Simulation summary

TaWSe3S [Pm, monoclinic], -1.5% biaxial strain in the (001) plane / HSE06+D3(BJ) / density of states within about 0.2 eV of the Fermi level 0.334 states/eV per atom / energy relative to the unstrained cell 7.397 meV/atom / mean in-plane stress, positive in tension -4.288 GPa
Cs2SeI4 [I4/mmm, tetragonal] / r2SCAN (remark: doubtful) / hole mass (harmonic mean over directions) 6.007 m_e